Simulation summary

## Sr2Ag (C2/m)
DFT (r2SCAN) results
net spin moment: 0.00 Bohr magnetons per atom

## zinc phosphate (C2/c)
hybrid DFT (HSE06) results
computed band gap: 5.63 eV

## AuCu3-type MgPd3
DFT (r2SCAN) results
density: 9.39 g/cm^3
energy relative to competing phases: 8 meV atom⁻¹
cohesive energy E_c: 3.97 eV per atom
Fermi-level density of states: 0.91 per eV per atom

## Ba2Ni(OH)6 (P21/c)
HSE06, on the structure from r2SCAN+U, of the electrons alone, at long wavelengths results
birefringence δ: 0.010
index of refraction: 1.729